First-principles data

Calculations on the (110) surface of Ba2GaSn6 in Fm-3m (10.8 Å film) with GGA-PBEsol yield a density of states within about 0.2 eV of the Fermi level of 0.604 states/eV per atom. Calculations on SrCuPtGe2 (1 0 0) in I-4m2, #119 (8.6 Å film) with r²SCAN yield a density of states within about 0.2 eV of the Fermi level of 0.417 states/eV per atom. Calculations on HfNi3Zn2 (10-10) in P-3m1, #164 (3.6 Å film) with r²SCAN yield a density of states within about 0.2 eV of the Fermi level of 0.428 states/eV per atom. With HSE, we obtain for CaNi2In2 (1 0 0) in I4/mmm, #139 (6.5 Å film) a density of states within about 0.2 eV of the Fermi level of 0.362 states/eV per atom.